First-principles data

Compound  Symmetry  Case  Theory  Remark  Defect formation energy [eV]
ScGeSbTe$_{4}$  #1  neutral germanium vacancy (site 2 of 2), pure-element reservoirs, 28-atom supercell  DFT (PBEsol)  -  0.6
Au$_{4}$Al  #87  neutral interstitial hydrogen, Au-rich environment, 25 atoms per supercell  DFT-LDA  doubtful: it includes the strain energy of another functional's geometry  0.5
V$_{5}$W$_{11}$  #123  neutral tungsten vacancy (site 4 of 4), V-rich environment, 32 atoms per supercell  DFT (PBEsol)  -  4.1
CaRh$_{6}$As$_{4}$  #187  neutral arsenic vacancy (6-fold site), pure-element reservoirs, 33-atom supercell  PET-OMat-S (machine-learned potential)  -  2.6
HfNbO4  No. 113  neutral vacancy on the O sublattice (next to 2 Hf and 1 Nb), 24-atom supercell, referenced to the pure elements  r²SCAN+D3(BJ)  doubtful: it includes the strain energy of another functional's geometry  6.4
Sc$_{7}$Ga$_{3}$N$_{2}$  #65  neutral nitrogen vacancy, pure-element reservoirs, 24-atom supercell  DFT (PBEsol)  -  4.9
AgCu$_{4}$In  #216  neutral silver vacancy, pure-element reservoirs, 24-atom supercell  r2SCAN meta-GGA  -  0.8
Y$_{2}$NiAl$_{8}$  #123  neutral interstitial aluminum, pure-element reservoirs, 33-atom supercell  BEEF-vdW  doubtful: it includes the strain energy of another functional's geometry  1.2
Ga$_{3}$AlN$_{2}$Sb$_{2}$  #1  neutral antimony-on-gallium antisite defect (site 6 of 6), pure-element reservoirs, 32-atom supercell  r²SCAN+SOC  doubtful: it includes the strain energy of another functional's geometry  2.1
BaIrGaO$_{6}$  #149  neutral interstitial hydrogen, pure-element reservoirs, 27-atom supercell  HSE06 hybrid DFT  doubtful: it includes the strain energy of another functional's geometry  -1.7
MgCd$_{2}$Zn$_{5}$O$_{8}$  #6  neutral cadmium-on-zinc antisite defect (site 5 of 5), pure-element reservoirs, 32-atom supercell  DFT (PBEsol)  -  1.0
La$_{3}$Cu$_{3}$Al  #11  neutral copper vacancy (9-fold site), pure-element reservoirs, 28-atom supercell  DFT (PBEsol)  -  0.8
CoPtNi$_{6}$  #187  neutral cobalt-on-nickel antisite defect (site 1 of 2), pure-element reservoirs, 24-atom supercell  DFT (PBEsol)  -  -0.1
InGa3As2Sb2  C2  neutral In vacancy, 32-atom cell, from the pure elements  r2SCAN meta-GGA  -  2.9
Ca$_{4}$Sb$_{2}$S  #122  neutral antimony vacancy, pure-element reservoirs, 28-atom supercell  HSE06 hybrid DFT  doubtful: it includes the strain energy of another functional's geometry  4.0
Sr2CoOsO6  I4/m  neutral Co-on-Os antisite, 40-atom cell, from the pure elements  DFT (PBEsol)  doubtful  0.4
LaRhNiSnSb  #129  neutral rhodium-on-tin antisite defect, pure-element reservoirs, 30-atom supercell  PET-MAD-S 1.6 (machine-learned potential)  -  0.7
Mn$_{2}$CuGe  #123  neutral copper vacancy, pure-element reservoirs, 32-atom supercell  DFT (PBEsol)  -  1.4
LaTi$_{2}$Rh$_{2}$  #139  neutral lanthanum-on-titanium antisite defect, pure-element reservoirs, 25-atom supercell  HSE06 hybrid DFT  doubtful: it includes the strain energy of another functional's geometry  1.3
La$_{2}$NTe  #66  neutral interstitial nitrogen, pure-element reservoirs, 32-atom supercell  DFT (PBEsol)  -  -2.6
Li$_{3}$SbNi$_{2}$O$_{6}$  #12  neutral interstitial lithium, pure-element reservoirs, 36-atom supercell  DFT (PBEsol)  -  0.2
Ra$_{2}$ScPtO$_{6}$  #225  neutral platinum vacancy, pure-element reservoirs, 40-atom supercell  r2SCAN meta-GGA  -  8.8
MgZnS$_{2}$  #33  neutral zinc-on-magnesium antisite defect, pure-element reservoirs, 32-atom supercell  r2SCAN meta-GGA  -  1.4
Ba$_{8}$Sb$_{5}$Te  #82  neutral interstitial nitrogen, pure-element reservoirs, 28-atom supercell  r²SCAN+SOC  doubtful: it includes the strain energy of another functional's geometry  1.3